Calculated properties

- In2B5P3As4 (R3m), at 3 GPa: DFT (PBEsol) density of states within about 0.4 eV of the Fermi level 0.209 states/eV per atom
- LuGaSn2 intermetallic (P4/nmm): DFT (r2SCAN) volume 22.8 Å³ per atom
- B6PBi3Sb2 (P3m1), +1.6% uniaxial strain along [1-100]: vdW-DF2 volume 20.1 Å³ per atom
- LaMnGe (lanthanum manganese germanide) (P4/nmm), -2% uniaxial strain along [001]: BEEF-vdW net magnetic moment 0.62 μB per atom
- HfScIr2 intermetallic (P4/mmm): MACE-MPA-0 (machine-learned potential) energy relative to the Fm-3m order -2.430 meV/atom
- Ga6N3P2As (Pmm2): MACE-MPA-0 (machine-learned potential) volume 16.3 Å³ per atom
- Ba4PbO5 (I4/m): hybrid DFT (HSE06) calculated smallest direct gap 3.466 eV
- tungsten(IV) oxide (Pbcn), on the lattice of SnO2: DFT (LDA) calculated band gap 0.00 eV
- V4O9 (Pnma), +1.5% uniaxial strain along [010]: HISS (remark: doubtful) calculated band gap 1.93 eV
- ZnV2O2F8 (C2/m), at 1 GPa: rev-vdW-DF2 lattice constant a 8.368 Å, lattice constant c 7.231 Å, density 3.268 g/cm³, mean distance to the nearest neighbour 1.773 Å, mean distance from the Zn site to its 6 nearest neighbours 2.030 Å
- Ga4P3Bi (I-42m): hybrid DFT (HSE06) formation energy -0.32 eV per atom
- Pb2CdO3 (I4/mmm): DFT (PBEsol) (remark: doubtful) mean electronic relative permittivity 9.755, long-wavelength refractive index (mean over directions) 3.123
- monoclinic benzene (C6H6), at 0.5 GPa: HSE06+D3 calculated band gap 5.29 eV
- Ba2HfO4 (barium hafnium oxide) (I4/mmm), -0.5% biaxial strain in the (110) plane: MACE-MPA-0 (machine-learned potential) volume 17.1 Å³ per atom
- VZnGa2 intermetallic (I-4m2), -1.2% uniaxial strain along [001]: PBEsol+DMFT calculated band gap 0.00 eV
- RbFeGaF6 (P312): hybrid DFT (HSE06) calculated band gap 3.55 eV